HSE06@PBE predicts that the (11-20) Al2PAs surface (space group P3m1, trigonal) (thickness t = 6.0 Å) has an ionization energy of 6.00 eV.